According to r2SCAN meta-GGA, an O atom (bonded to 2 In, 1 Ga and 1 Zn; 3.20 Å from the defect) at an O vacancy holding one H (charge -1; as H on metal; the missing O was bonded to 2 In and 1 Zn; nearest metals In at 1.9 Å, Zn at 2.2 Å, In at 2.2 Å, Ga at 3.3 Å and Ga at 3.6 Å) in amorphous InGaZnO4 (remark: not checked against measurements; a learned potential made the glass; it may ionize in a larger cell; metals trap two of the electrons, and in HSE06 such forms are almost never as stable as charge +1; includes a lasting rearrangement of the glass; without the cell's charged background, about 0.2 eV higher per unit of positive charge; with the core hole its sign may differ) has a ΔEB(O 1s, initial state) with respect to the pristine-film O average of -0.37 eV and an initial-state O 1s core-level shift (CLS) from the same atom's binding energy in the pristine structure of -0.30 eV.